1. isolated Co adatom on Re(0001): transition-state theory on RPBE with r2SCAN+rVV10's prefactor (remark: the same calculation in r2SCAN+rVV10 missed its lab check on barriers) surface-diffusion hop rate per path, lowest-barrier direction, 25 °C 1.3e+08 s⁻¹, surface-diffusion hop rate per path, lowest-barrier direction, 100 °C 9.5e+08 s⁻¹, surface-diffusion hop rate per path, lowest-barrier direction, 250 °C 9.6e+09 s⁻¹, surface-diffusion hop rate per path, lowest-barrier direction, 400 °C 3.4e+10 s⁻¹